DFT results

Im-3m Mo(110) on C2/c SrGa4O7(001)
functional: r²SCAN+rVV10
remark: this method failed a lab check: work of separation
ideal work of separation (W_sep): 2.25 J/m2

Ni(111) grown on NiSb(0001)
functional: r²SCAN+rVV10
ideal work of separation (W_sep): 2.53 J/m2
shortest interfacial contact distance: 2.35 Å
contact potential difference Φ(film) − Φ(substrate): 0.440 eV

Li(110) grown on Cr(110)
functional: r²SCAN+rVV10
ideal work of separation (W_sep): 2.37 J/m2
shortest interfacial contact distance: 2.78 Å
contact potential difference Φ(film) − Φ(substrate): -1.43 eV

CsH(100) grown on tetragonal PbTiO3(100)
functional: r²SCAN+rVV10
ideal work of separation (W_sep): 1.30 J/m2
shortest interfacial contact distance: 1.86 Å
dipole potential step across the interface: -1.78 eV

Ca2SiO4(100) grown on RbBr(100), lattice match 2
functional: r²SCAN+rVV10
ideal work of separation (W_sep): 0.623 J/m2
shortest interfacial contact distance: 2.70 Å
dipole potential step across the interface: -1.16 eV

PbS(100) grown on CaPdF6(11-20)
functional: r²SCAN+rVV10
ideal work of separation (W_sep): 1.04 J/m2
shortest interfacial contact distance: 2.23 Å
dipole potential step across the interface: -2.45 eV

LuS(100) grown on Ti3O(0001)
functional: r²SCAN+rVV10
ideal work of separation (W_sep): 2.22 J/m2
shortest interfacial contact distance: 2.52 Å
contact potential difference Φ(film) − Φ(substrate): -2.22 eV

FeCo(110) grown on Hf3Te2(001)
functional: r²SCAN+rVV10
ideal work of separation (W_sep): 1.19 J/m2
shortest interfacial contact distance: 2.51 Å
contact potential difference Φ(film) − Φ(substrate): 0.915 eV

Sn(101) grown on Lu(10-10)
functional: r²SCAN+rVV10
ideal work of separation (W_sep): 2.59 J/m2
shortest interfacial contact distance: 2.99 Å
contact potential difference Φ(film) − Φ(substrate): 0.439 eV

NbAu2(10-10) grown on Pr2O2S(01-11)
functional: r²SCAN+rVV10
remark: this method failed a lab check: work of separation
ideal work of separation (W_sep): 1.80 J/m2

Pbcm CaNb2O4(010) on C2/m MnPS3(001)
functional: r²SCAN+rVV10
ideal work of separation (W_sep): 0.872 J/m2
shortest interfacial contact distance: 2.85 Å
dipole potential step across the interface: -1.93 eV

CuZn(110) on top of HfN(110) (rock salt structure)
functional: r²SCAN+rVV10
separation work: 2.92 J/m2
work of adhesion (capped at twice the metal surface energy): 2.92 J/m2
contact angle (CA): 35.9 deg
interface distance d_int: 2.28 Å

cubic TaN(100) grown on RuAl(110)
functional: r²SCAN+rVV10
ideal work of separation (W_sep): 3.94 J/m2
shortest interfacial contact distance: 2.18 Å
contact potential difference Φ(film) − Φ(substrate): -1.77 eV

Hf3AlN(001) grown on ZnSe(110)
functional: r²SCAN+rVV10
remark: this method failed a lab check: work of separation
ideal work of separation (W_sep): 1.72 J/m2

AlGaAs2(100) [zincblende (110)] grown on Bi2S3(100)
functional: r²SCAN+rVV10
ideal work of separation (W_sep): 0.554 J/m2
shortest interfacial contact distance: 2.39 Å
dipole potential step across the interface: 0.696 eV

Mg3Sb2(0001) grown on Al5C3N(0001)
functional: r²SCAN+rVV10
ideal work of separation (W_sep): 0.828 J/m2
shortest interfacial contact distance: 2.30 Å
dipole potential step across the interface: -0.265 eV

ZrCoBi(100) grown on PbZrO3(001)
functional: r²SCAN+rVV10
ideal work of separation (W_sep): 1.85 J/m2
shortest interfacial contact distance: 1.87 Å
dipole potential step across the interface: 0.473 eV

Pm-3m TbHg(110) on C2/c LiTa3O8(110)
functional: r²SCAN+rVV10
remark: this method failed a lab check: work of separation
ideal work of separation (W_sep): 1.65 J/m2

P63/mmc Er(0001) on P63/mmc Mg(0001)
functional: r²SCAN+rVV10
ideal work of separation (W_sep): 1.92 J/m2
shortest interfacial contact distance: 3.10 Å
contact potential difference Φ(film) − Φ(substrate): -0.488 eV

R-3 Mo3Te4(11-20) on I-42m Cu2CdSiTe4(103)
functional: r²SCAN+rVV10
remark: this method failed a lab check: work of separation
ideal work of separation (W_sep): 0.400 J/m2

BaAgP(10-12) grown on GeSe(100), lattice match 2
functional: r²SCAN+rVV10
ideal work of separation (W_sep): 0.878 J/m2
shortest interfacial contact distance: 2.40 Å
dipole potential step across the interface: -1.15 eV

Pnma BaSi2O5(100) on R-3m SmSI(0001)
functional: r²SCAN+rVV10
ideal work of separation (W_sep): 0.206 J/m2
shortest interfacial contact distance: 3.29 Å
dipole potential step across the interface: -0.286 eV

Rh(100) grown on AlInAs2(001) [zincblende (100)]
functional: r²SCAN+rVV10
remark: this method failed a lab check: work of separation
ideal work of separation (W_sep): 2.78 J/m2

TiO2(110) [P42/mnm] grown on PtO2(010)
functional: r²SCAN+rVV10
ideal work of separation (W_sep): 0.399 J/m2
shortest interfacial contact distance: 2.09 Å
dipole potential step across the interface: -1.13 eV